crystal, symmetry, case, method, remark, result
α-gallium oxide, "R-3c, No. 167", -, r2SCAN meta-GGA, -, relative change in cell parameter a (%) for a relative volume change of 1% 0.30; Δc/c (%) per 1% ΔV/V 0.40
Cd3ZnSe4, "P-43m, No. 215", -, r2SCAN+rVV10, -, root-mean-square displacement of Cd along one axis at 298 K 0.143 angstrom; root-mean-square displacement of Zn along one axis at 298 K 0.133 angstrom; root-mean-square displacement of Se along one axis at 298 K 0.123 angstrom
indium monotelluride, "R-3m, No. 166", -, r2SCAN+rVV10 and r2SCAN, -, frequency of the most intense IR-active phonon 143 1/cm; integrated intensity of the strongest infrared absorption band 180 km/mol; ΣI_IR 197 km/mol; largest ωLO among the polar modes 167 1/cm
Cu3Au-type Pt3Zn, -, -, PBEsol+SOC, -, highest phonon energy ħω_max 27 meV
Na2Au, I4/mcm, -, r2SCAN+SOC, "The undoped crystal's own electrons and holes change the coefficient by 10 μV/K or more up to 10²¹ per cm³ at 300 K, up to 10²¹ at 600 K and up to 10²¹ at 900 K, and the second set's often at heavier doping and lower temperature too. Those values, of which some even have their sign reversed, hang on the overlap, and on giving electrons and holes the same relaxation time. r2SCAN can close a real gap", intrinsic Seebeck coefficient at room temperature -2 uV/K; intrinsic Seebeck coefficient at 600 K -4 uV/K; intrinsic Seebeck coefficient at 900 K -5 uV/K
Y4MnOS6, "P6_3mc, No. 186", -, r2SCAN and HSE06, -, static dielectric constant 20.7
Zr3N4, Fd-3m, -, r2SCAN+SOC, "The undoped crystal's own electrons and holes change the coefficient by 10 μV/K or more up to 10¹⁸ per cm³ at 900 K, and the second set's often at heavier doping and lower temperature too. Those values hang on the gap, and on giving electrons and holes the same relaxation time. r2SCAN usually makes a gap too narrow. HSE06 gives these bands a gap of 1.59 eV", electrical conductivity per relaxation time σ/τ of the undoped material at 600 K 0.0011 ×10¹⁸ per Ω m s; electrical conductivity per relaxation time σ/τ of the undoped material at 900 K 0.045 ×10¹⁸ per Ω m s
CsNaTiO3, Cmcm, electrons, HSE06+SOC, -, thermopower at room temperature for a doping level of 1e+18 cm⁻³ -572 uV/K; thermopower at room temperature for a doping level of 1e+19 cm⁻³ -375 uV/K; thermopower at room temperature for a doping level of 1e+20 cm⁻³ -191 uV/K; thermopower at room temperature for a doping level of 1e+21 cm⁻³ -72 uV/K
PrBO3, Pnma, at 600 K, r2SCAN meta-GGA, -, frequency ω at which the normalized cumulative κL reaches 50% 69 1/cm; frequency ω at which the normalized cumulative κL reaches 90% 273 1/cm
wurtzite-stannite Cu2MgSiSe4, -, n-type conduction, HSE06+SOC, -, (S²σ/τ)_max at room temperature 5.5 ×10¹⁰ W/(m K² s); (S²σ/τ)_max at T = 600 K 19 ×10¹⁰ W/(m K² s); (S²σ/τ)_max at T = 900 K 32 ×10¹⁰ W/(m K² s)
Y6ScSe8, "Fm-3m, No. 225", -, r2SCAN meta-GGA, -, phonon energy ħω below which 50% of the resistivity ρ(77 K) arises 12 meV
tetragonal yttrium oxyfluoride, -, n-type conduction, r2SCAN+SOC, -, thermopower at room temperature for a doping level of 1e+18 cm⁻³ -419 uV/K; thermopower at room temperature for a doping level of 1e+19 cm⁻³ -228 uV/K; thermopower at room temperature for a doping level of 1e+20 cm⁻³ -76 uV/K